the (100) YMoN<sub>3</sub> surface in Ama2 (film 7.4 angstroms in thickness) was studied in DFT-r2SCAN, where its conduction band minimum below the vacuum level equals 2.60 eV.
Within DFT-PBEsol, a thin film exposing the (100) face of ZrTiAg (~9 Å thick, outermost Ag replaced by Li) is found to have an average distance from each atom to its closest neighbor of 2.820 Å, a vertical distance between the top and bottom atoms of 8.849 Å and a substituent–host NN distance in the slab of 3.092 Å.
Au<sub>3</sub>Ag<sub>4</sub>In<sub>2</sub> in C2/m was studied in DFT-PBEsol, where its wavenumber of the lowest-lying optical phonon at the Brillouin zone centre (negative if imaginary) equals 49.58 1/cm.
Within DFT-PBEsol, Sn incorporated on the Si sublattice in magnesium metasilicate ilmenite (sublattice concentration 1/14) (remark: doubtful: the cell isn't fully relaxed) is found to have a substitution energy of 4.31 eV.
ScPt<sub>2</sub>Zn in P6<sub>3</sub>/mmc was studied in PET-OMAD-S (machine-learned potential), where its Hill shear modulus equals 43.75 GPa, its Hill Young's modulus E<sub>H</sub> equals 119.6 GPa, its C<sub>11</sub> equals 216.1 GPa, its C<sub>12</sub> equals 119.5 GPa, its C<sub>13</sub> equals 110.7 GPa and its C<sub>33</sub> equals 229.0 GPa.
LaPd<sub>2</sub>Al<sub>4</sub>Si in P4/nmm was studied in DFT-r2SCAN, where its near-Fermi-level density of states (DOS, window half-width ≈ 0.4 eV) equals 0.334 states/eV per atom.
B incorporated on the Si sublattice in Hf<sub>2</sub>ZrSiC<sub>4</sub> in P3m1 (sublattice concentration 1/4) was studied in DFT-PBEsol, where its substitution energy equals 2.14 eV.
Within DFT-HSE06, the (10-10) Ca<sub>3</sub>Pt<sub>2</sub>In<sub>3</sub> surface in P-62m (film 6.4 angstroms in thickness) (remark: doubtful) is found to have a near-Fermi-level density of states (DOS, window half-width ≈ 0.2 eV) of 0.610 states/eV per atom.